Sn3Ge4Si3 (space group Cm), -1.6% biaxial strain in the (100) plane by DFT-PBE => atomic volume 25.6 Å^3/atom
rhombohedral Ti4HfCN4 (space group R3m, no. 160), (0001) in-plane biaxial strain of -0.75% by DFT (LDA) => electronic density of states near the Fermi level (within about 0.2 eV) 0.348 states/eV per atom, energy relative to the unstrained structure 1.952 meV per atom, direction-averaged in-plane stress σ_ip (positive for tension) -4.276 GPa